Relaxed structures from a DFT study of the gas-phase ligand exchange SiH3F + BH3 → SiH4 + BH2F

They can include metastable forms and fragments. Learned potentials proposed many of the starting structures.

The reactants' complex (1 B, 1 F, 6 H and 1 Si atoms, singlet), relaxed in ωB97X-D3(BJ):
9
pbc="F F F"
F 0.281 -0.144 -2.244
Si -0.492 -0.123 -0.829
H -1.386 1.044 -0.913
H -1.101 -1.46 -0.72
H -0.688 -0.009 0.972
B 0.544 0.145 1.013
H 1.009 0.087 -0.184
H 1.042 -0.805 1.545
H 0.792 1.264 1.361
